DFT results

Ni₂P [#225] by r2SCAN meta-GGA → enthalpy of formation -0.5 eV/atom; vs measured: Ni2P (P-62m): formation enthalpy = -0.6385 eV/atom (298 K)
PrCoAl4 [Pmma] by r2SCAN meta-GGA → enthalpy of formation -0.5 eV/atom
Sc4COS2 [P2/m] by r2SCAN meta-GGA → enthalpy of formation -2.1 eV/atom
C13H20Cl2N2Ru [Cc] by r2SCAN+rVV10 → enthalpy of formation -0.1 eV/atom
U₂AgLi₃Te₆ [#12] by r2SCAN+rVV10 → enthalpy of formation -0.9 eV/atom
Fe₂YC₂ [#70] by r2SCAN meta-GGA → enthalpy of formation -0.1 eV/atom
PdCoNi₂Te₆ [#146] by r2SCAN meta-GGA → enthalpy of formation -0.2 eV/atom
Ni8Pd2Cu [P-1] by r2SCAN meta-GGA → enthalpy of formation 0.0 eV/atom